We ran r2SCAN on HSE06 geometries on the Cu<sub>Si</sub> defect in zincblende carborundum (3C polytype, charge +1, spin 1, about C3v symmetry, nucleus: C with 4 Si at 1.88 to 1.89 Å, 4.76 Å from the atom with the most spin, mean of 6 alike) and found that its spin density integrated over the atom's Voronoi cell is 0.040 electrons. When thermal (plasma-free) ALD of Mo on Mo(110), MoF<sub>5</sub> + NH<sub>3</sub> chemistry (doses: 10 Pa for 2 s then 100 Pa for 10 s, with 5 s purges) is calculated with a mean-field microkinetic model on RPBE//rev-vdW-DF2 (worse than guessing on published processes) (remark: this model missed its lab check; no growth of Mo; that may be false, as this functional puts deposition too far uphill; not yet steady), the net areal density of Mo atoms added per cycle at 300 °C is 0.00 atoms/nm². When the recoil ejection of Mo from the surface of monolayer of MoS2, then modified (S replaced by O: 2.9 per nm²) (kick along the outward normal to the Mo atom, which has 4 Mo-S and 2 Mo-O bonds to the surface and lies 1.66 Å below the highest atom, 1.40 nm² cell at 0 K, one trajectory after a recoil of 19.8 eV) is calculated with r2SCAN molecular dynamics, the PE gain (t = 8.64 fs) is 3.08 eV, the PE gain (t = 18.78 fs) is 6.14 eV, the PE gain (t = 28.39 fs) is 6.46 eV, the PE gain (t = 40.42 fs) is 8.51 eV, the PE gain (t = 53.16 fs) is 10.31 eV and the PE gain (t = 64.91 fs) is 11.80 eV. We ran r2SCAN on an O atom (bonded to 4 Zn; 3.42 Å from the defect) at an O vacancy holding two H (charge 0; as two H on metals; the missing O was bonded to 1 Ga and 3 Zn; nearest metals Ga at 1.8 Å, Zn at 2.0 Å, Zn at 2.7 Å, Zn at 2.8 Å and Zn at 3.1 Å) in Ga-Zn-O in the amorphous phase (Ga:Zn at. ratio 1:5) (remark: not checked against measurements; a learned potential made the glass; with the core hole its sign may differ) and found that its O 1s XPS binding energy shift (initial-state approximation) referenced to the mean of all O sites in the defect-free film is 0.07 eV and its O 1s binding energy shift without final-state effects, relative to the same atom in the absence of the defect is -0.05 eV.